First-principles data

Q: What does harmonic transition-state theory on rev-vdW-DF2 give for the reaction Me-amd* + HI* → HMe-amd* + I* on Rh(111) (HMe-amd: N,N'-dimethylacetamidine, Me-amd: N,N'-dimethylacetamidinate) (remark: this method missed its lab check on barriers)?
A: The log10 of the forward reaction rate per site in s⁻¹ at unit coverages and 200 °C is 9.8, the log10 of the forward reaction rate per site in s⁻¹ at unit coverages and 300 °C is 10.1, the log10 of the forward reaction rate per site in s⁻¹ at unit coverages and 400 °C is 10.3 and the log10 of the site-normalized backward rate constant in s⁻¹ at unit coverages, 300 °C is -3.1.

Task: estimate the harmonic transition-state theory on r2SCAN+rVV10//rev-vdW-DF2 result for CH₃OH(ads) → CH₃(ads) + OH(ads) on Ru(0001) (remark: the same calculation in rev-vdW-DF2 missed its lab check on barriers).
Answer: lg(k_fwd/s⁻¹) at 200 °C -4.8, lg(k_fwd/s⁻¹) at 300 °C -1.6, lg(k_fwd/s⁻¹) at 400 °C 0.7, log10 of the site-normalized backward rate constant in s⁻¹ at unit coverages, 300 °C -11.9 and log10 of the fraction of gas-phase collisions with the surface that lead to reaction at 300 °C -10.0

Q: What does harmonic transition-state theory on rev-vdW-DF2 give for the *BHN(C(CH₃)(NCH(CH₃)₂))(CH(CH₃)₂) → *iPr-amd + *BH step on copper (111) (iPr-amd: N,N'-diisopropylacetamidinate) (remark: this method missed its lab check on barriers)?
A: The lg(k_fwd/s⁻¹) at 200 °C is -1.0, the lg(k_fwd/s⁻¹) at 300 °C is 1.4, the lg(k_fwd/s⁻¹) at 400 °C is 3.1 and the log10 of the site-normalized backward rate constant in s⁻¹ at unit coverages, 300 °C is 9.0.

Task: estimate the harmonic transition-state theory on rev-vdW-DF2 result for *MoI₂ + *H → *MoI + *HI on Mo(111) (remark: this method missed its lab check on barriers; a much lower path may exist; no saddle was found on the path).
Answer: log10 of the forward reaction rate per site in s⁻¹ at unit coverages and 200 °C -15.3, log10 of the forward reaction rate per site in s⁻¹ at unit coverages and 300 °C -9.8, log10 of the forward reaction rate per site in s⁻¹ at unit coverages and 400 °C -5.8 and log10 of the site-normalized backward rate constant in s⁻¹ at unit coverages, 300 °C 11.0

Q: What does harmonic transition-state theory on r2SCAN+rVV10//rev-vdW-DF2 give for SiCl₃CH₂CHCH₂(ads) → SiCl₂CH₂CHCH₂(ads) + Cl(ads) on Si-terminated IrSi(011) (axes b < a < c) (remark: the same calculation in rev-vdW-DF2 missed its lab check on barriers)?
A: The lg(k_fwd/s⁻¹) at 200 °C is 4.3, the lg(k_fwd/s⁻¹) at 300 °C is 5.6, the lg(k_fwd/s⁻¹) at 400 °C is 6.6, the log10 of the site-normalized backward rate constant in s⁻¹ at unit coverages, 300 °C is -9.6 and the log10 of the fraction of gas-phase collisions with the surface that lead to reaction at 300 °C is -0.3.

Task: estimate the harmonic transition-state theory on RPBE//rev-vdW-DF2 result for MoOCl₄* → MoCl₄* + O* on the Mo/N-terminated β-Mo₂N(001) surface (remark: it probably has a faster way to split).
Answer: lg(k_fwd/s⁻¹) at 200 °C -3.3, lg(k_fwd/s⁻¹) at 300 °C -0.4, lg(k_fwd/s⁻¹) at 400 °C 1.6, log10 of the site-normalized backward rate constant in s⁻¹ at unit coverages, 300 °C -0.5 and log10 of the fraction of gas-phase collisions with the surface that lead to reaction at 300 °C 0.0

Task: estimate the harmonic transition-state theory on RPBE//rev-vdW-DF2 result for the elementary step CH₃CHC* → CH₂CHC* + H* at the Co/Si-terminated (100) surface of CoSi.
Answer: lg(k_fwd/s⁻¹) at 200 °C 5.1, lg(k_fwd/s⁻¹) at 300 °C 6.3, lg(k_fwd/s⁻¹) at 400 °C 7.3 and log10 of the site-normalized backward rate constant in s⁻¹ at unit coverages, 300 °C 9.2

Q: What does harmonic transition-state theory on RPBE//rev-vdW-DF2 give for the reaction SiH2OCH(CH2N(CH3)2)(CH3)* → dmap* + SiH2* on Ni/Si-terminated NiSi(010) (axes b < a < c) (dmap: 1-dimethylamino-2-propoxide)?
A: The lg(k_fwd/s⁻¹) at 200 °C is 12.9, the lg(k_fwd/s⁻¹) at 300 °C is 12.9, the lg(k_fwd/s⁻¹) at 400 °C is 12.9 and the log10 of the site-normalized backward rate constant in s⁻¹ at unit coverages, 300 °C is 5.1.